Calculations on ScNiP in P-6m2 with DFT-r2SCAN yield a theoretical energy gap of 0.00 eV.

Calculations on hexagonal GaInYb in P6<sub>3</sub>mc, no. 186 with DFT-r2SCAN yield a r2SCAN electron-phonon resistivity at 300 K in the lowest-resistivity direction of 16.03 micro-ohm cm, a ρ<sub>max</sub>/ρ<sub>min</sub> over crystal directions in r2SCAN of 2.51, a ρ<sub>ph</sub>(77 K) from Ziman's formula with r2SCAN of 3.82 micro-ohm cm, a temperature coefficient of the phonon-limited resistivity at 300 K in r2SCAN of 0.349 % per K, an electron transport lifetime τ<sub>tr</sub> at 300 K (Drude model, r2SCAN) of 51.1 fs and a r2SCAN plasma frequency of 2.18 eV.

Calculations on tetragonal Br<sub>4</sub>Na<sub>2</sub>Sb in I4/mmm, no. 139 with DFT-PBE yield a density of 3.67 g cm⁻³, an energy above the convex hull of competing phases of 102 meV atom⁻¹, a cohesive energy of 2.53 eV atom⁻¹ and a total density of states (TDOS) at E<sub>F</sub> of 0.16 per eV per atom.

Calculations on orthorhombic BaK<sub>4</sub>O<sub>9</sub>Si<sub>3</sub> in Ama2, no. 40 with DFT-r2SCAN yield a density of 3.20 g cm⁻³, an energy above the convex hull of competing phases of -5 meV atom⁻¹ and a cohesive energy of 5.40 eV atom⁻¹.

With DFT-r2SCAN, we obtain for tetragonal N<sub>2</sub>PdSc<sub>2</sub> in I4/mmm, no. 139 an average volume per atom of 12.5 Å3/atom.

With an independent-particle absorption spectrum (r2SCAN, shifted to HSE06's gap), we obtain for tetragonal F<sub>3</sub>Sn in I4/mmm, no. 139 a 589 nm birefringence of 0.218, a refractive index at 589 nm of 1.72 and a theoretical optical absorption edge minus bandgap of 2.17 eV.

Calculations on tetragonal BaBrCrS<sub>2</sub> in P4/mmm, no. 123 with r2SCAN+rVV10 yield a density of 4.77 g cm⁻³, an energy above the convex hull of competing phases of 274 meV atom⁻¹, a cohesive energy of 4.25 eV atom⁻¹ and a total density of states (TDOS) at E<sub>F</sub> of 0.24 per eV per atom.

Calculations on trigonal AlGaN<sub>2</sub> in P3m1, no. 156 with DFT-r2SCAN yield a formation energy per atom of -1.14 eV atom⁻¹.